Calculated properties

polar tetragonal (P4mm) BaTiO3(001) slab between the (001) faces of two short-circuited palladium electrodes, 17 cation planes thick, ending in BaO, fcc Pd strained to fit the film, abrupt single-domain model, at the interface that the polarization points toward
functional: r2SCAN+rVV10
remark: not checked against measurements
density of atomic contacts across the interface between film-side Ba and electrode-side Pd: 31.8 per nm²
smallest interatomic separation between film-side Ba and electrode-side Pd: 2.97 Å
mean contact distance d(Ba_film–Pd_electrode): 3.78 Å